{"formula": "MgHgS₂", "sg": "Pmc2₁, no. 26", "xc": "r2SCAN", "spontaneous polarization [μC/cm²]": 54.9, "upper bound on the polarization switching barrier [meV/atom]": 97.0, "potential-well depth of the polar phase (upper limit) [meV/atom]": 97.0, "intrinsic coercive field Ec (upper bound) [MV/cm]": 22.5, "energy difference ΔE (non-polar reference minus polar structure) [meV/atom]": 97.0}
{"formula": "SrNiO₃", "sg": "P6₃mc, no. 186", "xc": "r²SCAN+U", "spontaneous polarization [μC/cm²]": 22.3, "upper bound on the polarization switching barrier [meV/atom]": 1.6, "potential-well depth of the polar phase (upper limit) [meV/atom]": 1.6, "intrinsic coercive field Ec (upper bound) [MV/cm]": 1.4, "energy difference ΔE (non-polar reference minus polar structure) [meV/atom]": 1.6}